Calculated properties

Cu2In [P6_3/mmc, no. 194], using the Au2In cell parameters / WC / DOS near E_F (about ±0.2 eV): 0.290 states/eV per atom
ScMg3 [Pm-3m, no. 221] / GGA-PBE / DOS near E_F (about ±0.2 eV): 0.915 states/eV per atom / Hill shear modulus: 16.34 GPa / aggregate Young's modulus Y (VRH): 43.55 GPa / single-crystal elastic constant C11: 46.83 GPa / single-crystal elastic constant C12: 41.67 GPa / single-crystal elastic constant C44: 42.90 GPa
V2HfTa2C5 [Immm, no. 71] / SCAN (remark: doubtful: the k-mesh, or the interpolation on it, may be too coarse) / DOS near E_F (about ±0.2 eV): 0.360 states/eV per atom
NbW2S6, two-dimensional (2D) nanosheet, +1.2% uniaxial strain along the shortest lattice vector / DFT-LDA / DOS near E_F (about ±0.2 eV): 0.328 states/eV per atom / strain-induced change in total energy: 1.524 meV atom⁻¹ / σ_2D (uniaxial, tensile positive): 1.550 N/m